Q: What does r2SCAN meta-GGA give for the Nb$_4$Fe$_5$Ni$_2$Si (001) surface [C2/m]?
A: The surface energy γ is 2.41 J/m2.

Task: estimate the r2SCAN+rVV10 result for the ordered In$_{0.2}$Ga$_{0.8}$As (10-1) surface [P2$_1$].
Answer: surface energy γ 0.74 J/m2